Simulation summary

## bare Ta(110), N atom (in H3N2; bonded to H and N, and to 2 Ta of the surface) of the adsorbed product of the step N2H4 → NHNH2* + H* (N2H4 dissociates at a bond to H), coverage 0.81 per nm²
PBEsol ΔSCF on r2SCAN+rVV10 geometries results
remark: not checked against measurements; the product may have lower forms
N 1s binding energy shift with respect to N bound to 2 H and another N in gaseous N₂H₄ (adsorbate-free surface's work function added): -1.78 eV